DFT results

Ta2MgS4 (Pnnm) by GGA-PBEsol -> volume 17.5 A^3/atom